First-principles data

compound	space group	system	theory	remark	result
SrZrSb	I4/mmm	-	revTPSS	doubtful: it includes the strain energy of another functional's geometry	formation enthalpy -0.76 eV atom⁻¹
La-Ga-Al compound LaGaAl$_{3}$	I4mm	-	r2SCAN+SOC	-	cell volume per atom 20.7 A^3/atom
Lu-Ir-Co-In compound LuIrCoIn	Imm2	-	r2SCAN	-	lattice parameter a 4.556 angstrom; unit cell dimension b 4.557 angstrom; c-axis lattice parameter 6.439 angstrom; mass per unit volume 13.44 g/cm³; average nearest-neighbor distance 2.789 angstrom; average distance between Lu and its 8 nearest neighbours 2.789 angstrom
ordered Ba$_{0.5}$Sr$_{0.5}$Cl$_{2}$	P4/nmm	superlattice, 2/2 stacking	LDA	-	electron effective mass m* 0.37 m_0
hafnium niobium nitride HfNb$_{2}$N	P4/nmm	-	PBEsol	-	elastic constant C$_{33}$ 327.8 GPa; elastic constant C$_{44}$ 51.16 GPa; Poisson's ratio (Voigt–Reuss–Hill average) 0.360; longitudinal wave velocity of the polycrystalline aggregate 5.277 km/s; transverse acoustic velocity v$_{T}$ in polycrystalline form 2.467 km/s; elastic Debye temperature θ$_{D}$ 337.2 K
Al1 As5 Ga4 In1 P1	Pmm2	-	PET-MAD-S 1.6 (machine-learned potential)	-	formation enthalpy -0.46 eV atom⁻¹
Y-Zr-Zn compound YZrZn$_{2}$	Fm$\bar{3}$m	-	HISS	without LO-TO splitting	maximum zone-center phonon frequency (no LO-TO splitting) 195 cm⁻¹
Ta2MoN3	R32	-	WC	-	N(E) within ~0.2 eV of E$_{F}$ 0.393 states/eV per atom
Hf-Rh-Au compound HfRhAu$_{2}$	P4/mmm	-	HSE06	-	computed E$_{g}$ 0.00 eV
sodium indium gallium telluride Na$_{2}$InGaTe$_{4}$	I$\bar{4}$	-	PBEsol	-	harmonic average of the effective mass of holes over crystal directions 0.385 m_0; VRH shear modulus G 5.35 GPa; E$_{Hill}$ 14.77 GPa; elastic constant C$_{11}$ 40.26 GPa; elastic constant C$_{12}$ 20.13 GPa
Ag1 Cu1 La2 Pt4 Zn4	P2/m	-	PBEsol	-	longitudinal wave velocity of the polycrystalline aggregate 4.314 km/s; transverse acoustic velocity v$_{T}$ in polycrystalline form 2.271 km/s; elastic Debye temperature θ$_{D}$ 291.0 K
Ag2 B2 S2 Se1 Te1	C2	(001) biaxial strain, ε = +2.4%	LDA+SOC	-	computed E$_{g}$ 1.05 eV
Ag1 Li2 O4 P1	I$\bar{4}$2m	-	HSE06	-	computed minimum direct band gap 5.153 eV
hafnium niobium phosphide HfNbP$_{2}$	R3m	-	r2SCAN	-	cell volume per atom 17.0 A^3/atom
lithium copper titanium selenide LiCu$_{3}$TiSe$_{4}$	P$\bar{4}$3m	-	HISS	-	bulk modulus B$_{0}$ 44 GPa
cadmium vanadium oxide CdV$_{2}$O$_{6}$	C2/m	in the ZnV$_{2}$O$_{6}$ lattice	PBEsol	doubtful	lowest zone-center optical phonon frequency (negative if imaginary) 78.75 cm⁻¹